YNi3Cu2 in P6/mmm, slab: large / r2SCAN meta-GGA (remark: −1.49 eV and −1.18 eV on other faces) / adsorption energy of N by r2SCAN: -1.17 eV
(10-12)-oriented BaCuP surface in P6_3/mmc / r2SCAN meta-GGA / adsorption energy of N by r2SCAN: 0.55 eV
(0 1 0)-oriented Li4BaZn surface in Pmmm / r2SCAN meta-GGA / adsorption energy of N by r2SCAN: -1.58 eV
Ru8B3 in P63/mmc, slab: large / r2SCAN meta-GGA (remark: −1.36 eV on another face) / adsorption energy of N by r2SCAN: -0.92 eV